Computed values

[DFT (PBEsol)] GaAl7N8 in Pm, #6, substitutional carbon impurity at the nitrogen site (site 2 of 8), 6.25% C: lattice constant a = 7.425 Å, lattice constant b = 3.133 Å, lattice constant c = 7.378 Å, mean distance from the doped site to its 4 nearest neighbours = 1.956 Å, change in volume per atom = 1.119 %
[rev-vdW-DF2] PbZrS3 in Cm, #8: lattice constant a = 6.473 Å, lattice constant b = 3.738 Å, lattice constant c = 10.42 Å, density = 5.316 g/cm³, mean distance to the nearest neighbour = 2.613 Å, mean distance from S to its 3 nearest neighbours = 2.613 Å